Calculated properties

Within r²SCAN+rVV10, monoclinic AlNaSn₅ (space group No. 4) is found to have a heat of formation of -0.06 eV atom⁻¹.
Within r²SCAN+rVV10, orthorhombic BiCs₂RbTe₃ (space group No. 62) is found to have a net magnetic moment μ of 0.00 Bohr magnetons per atom.
Within r²SCAN+rVV10, rhombohedral CaLi₂Sn₂Te₄ (space group No. 166) is found to have a modulus of rigidity of 22 GPa and an elastic modulus (E) of 55 GPa.
Within DD-r²SCANH with spin-orbit coupling, tetragonal Be₂GeS₄ (space group No. 121) is found to have a calculated band gap of 3.53 eV.
tri-α-PbO2-type O₆Ta₂Zn was studied in r²SCANh, where its calculated band gap equals 4.43 eV. Measurements on it find a band gap of 4.36 eV.
monoclinic F₂NaO₂P (space group No. 15) was studied in HSE06, where its calculated band gap equals 7.46 eV.
A (0001) slab of trigonal BaLaO₁₃Si₃Y₃ (space group No. 147) was studied in r²SCAN, where its surface formation energy equals 0.59 J/m2.
hexagonal GaO₃Sc (space group No. 194) was studied in r²SCAN, where its heat of formation equals -2.96 eV atom⁻¹.
Within r²SCAN, monoclinic In₅S₇ (space group No. 12) is found to have a r2SCAN λ⟨ω²⟩ with spin-orbit correction where applied of 122 meV² and an ω_log (r2SCAN, with any SOC correction) of 11.9 meV.
Within Boltzmann equation in r²SCAN+U+rVV10, orthorhombic O₅V₂ (space group No. 59) (temperature: 300) is found to have an average lattice thermal conductivity at 300 K from the Boltzmann transport equation with r2SCAN+U of 7.04 W m⁻¹ K⁻¹, a smallest principal value of the lattice thermal conductivity tensor at 300 K from the Boltzmann transport equation with r²SCAN+U of 3.74 W m⁻¹ K⁻¹, a κL,max/κL,min (300 K, r2SCAN+U+vdW) of 2.9, a vdW-corrected r2SCAN+U average fractional phonon linewidth at 300 K of 2.3 % and a κC/(κP + κC) at T = 300 K (r2SCAN+U phonon BTE) of 5.00 %. Experiment gives it a thermal conductivity of 4.4 W/(m K) (298 K).
cubic LuMgNi₂ (space group No. 225) was studied in r²SCAN, where its net magnetic moment μ equals 0.00 Bohr magnetons per atom.
Within HSE06, tetragonal ordered Ta₀.₂₅Nb₀.₇₅BO₄ (space group No. 115) is found to have a calculated Eg^SOC of 4.44 eV, a theoretical density of 5.98 g cm⁻³ and a formation energy with respect to competing phases of 0 meV/atom.